First-principles data

Within r2SCAN, copper silicide (Cu3Si) [I4/mmm, no. 139] is found to have a mean Cu Bader volume of 11.0 Å3 and a mean Si Bader volume of 13.3 Å3.

Within r2SCAN+rVV10, barium gadolinium gold telluride (BaGdAuTe3) [Cmcm, no. 63] is found to have a ΔHf of -1.45 eV per atom.